Simulation summary

Formula	Space group	Case	Theory	Remark	Result
monoclinic Mg$_{4}$Pd$_{5}$Sn$_{6}$	No. 8	-	GGA-PBEsol	-	DOS near E$_{F}$ (about ±0.4 eV) 0.395 states/eV per atom
YZrBi	I4/mmm	(100) surface, 8.5 Å film	r²SCAN	-	DOS near E$_{F}$ (about ±0.2 eV) 1.277 states/eV per atom
triclinic K$_{2}$B$_{2}$S$_{7}$	No. 2	$\mathrm{Vac_{S}}^{0}$ (site 2 of 4), 44-atom supercell, elemental reference states	GGA-PBEsol	doubtful: it relaxed to a cell whose proportions differ from the given one's by over 8%	energy of formation 0.8 eV
rhombohedral BeZn$_{3}$S$_{2}$Se$_{2}$(11$\bar{2}$0) surface	No. 160	5.7 Å thick layer	SG4	-	ionization potential (IP) 5.9 eV
orthorhombic SrZnOTe(100) surface	No. 36	10.6 Å thick layer	HISS	-	calculated minimum direct band gap 3.363 eV
B2 NiAl	Pm-3m	-	HSE	-	DOS near E$_{F}$ (about ±0.4 eV) 0.305 states/eV per atom
triclinic LiCl$_{2}$	No. 2	$\mathrm{Mg_{Li}}$, 1 out of 8	evGW@r2SCAN	-	calculated E$_{gap}$ (HOMO-LUMO) 4.550 eV
orthorhombic SnSTe	No. 74	-	r²SCAN	-	DOS near E$_{F}$ (about ±0.4 eV) 0.203 states/eV per atom
orthorhombic V$_{3}$C	No. 63	-	r²SCAN	-	DOS near E$_{F}$ (about ±0.2 eV) 0.483 states/eV per atom
trigonal BaCu$_{2}$Se$_{2}$(11$\bar{2}$0) surface	No. 164	10.4 Å thick layer	LDA	-	ionization potential (IP) 3.6 eV
triclinic La$_{2}$BiO$_{5}$	No. 1	$\mathrm{O_{i}}^{0}$, calculated in a cell of 32 atoms	GGA-PBEsol	-	calculated E$_{gap}$ (HOMO-LUMO) 1.137 eV
RuAl3	P42/mnm	(100) surface, 9.7 Å film	r²SCAN	-	calculated band gap 0.0 eV